First-principles data

Compound  System  Functional  Remark  ΔEB(Ga 1s, initial state) with respect to the pristine-film Ga average [eV]  Ga 1s binding energy shift in the initial-state approximation, relative to the same atom without the defect [eV]
low-density a-InGaZnO4 model with ρ = 4.75 g·cm⁻³  Ga atom (neighbours O at 1.83, 1.85 and 1.85 Å; H at 1.71 Å; nearest metal In at 2.95 Å; 1.71 Å from the defect) at an O vacancy holding one H (charge +1; as H on metal; the missing O was bonded to 2 In, 1 Ga and 1 Zn; nearest metals Ga at 2.0 Å, In at 2.0 Å, In at 2.5 Å, Zn at 2.8 Å and Zn at 3.5 Å)  r2SCAN  not checked against measurements; a learned potential made the glass; without the cell's charged background, about 0.2 eV higher per unit of positive charge; with the core hole its sign may differ  0.70  0.36